DFT results

According to HSE06 hybrid DFT, CdMgO2 in P4/nmm has a theoretical band gap of 2.16 eV. At the HSE06 hybrid DFT level, Co2B in P63/mmc shows a theoretical band gap of 0.00 eV. Experiment gives Co2B (I4/mcm) a band gap of 0 eV (a metal, no gap). At the HSE06 hybrid DFT level, VTiSTe3 in P3m1 (same cell size and shape as TiTaSTe3) shows a theoretical band gap of 0.00 eV. At the GW (G0W0 from HSE06) level, GaHgCdCuTe4 in I-4 shows a theoretical band gap of 1.08 eV. At the GGA-PBEsol level, CdZn4Se4Te in R3m (+2% biaxial strain in the (0001) plane, other dimensions held) shows a theoretical band gap of 0.00 eV. According to HSE06 hybrid DFT, BiLuC3N6 in R3 ((0001) biaxial strain, ε = +1%) has a theoretical band gap of 3.97 eV. At the GGA-PBEsol level, AlCuCo in I4mm (under uniaxial strain of -1.5% in the [100] direction) shows a theoretical band gap of 0.00 eV. According to TASK, PbCu2SiTe4 in I222 (on the lattice of BaCu2SiTe4) has a theoretical band gap of 0.87 eV. At the r2SCAN+rVV10 level, B2 NiTi shows a theoretical band gap of 0.00 eV. In experiments on it, the band gap is 0 eV (austenite, metallic, no gap). According to HSE03, Co2SrO3 in Cmmm (sheared by +1.12% between the [001] and [010] axes) has a theoretical band gap of 0.00 eV. According to rVV10, Bi2Sr3Se4Te2 in R-3m has a theoretical band gap of 0.65 eV. At the HSE06 hybrid DFT level, PtCoBa2N in P4/mmm (remark: not the ground state; doubtful) shows a theoretical band gap of 0.00 eV.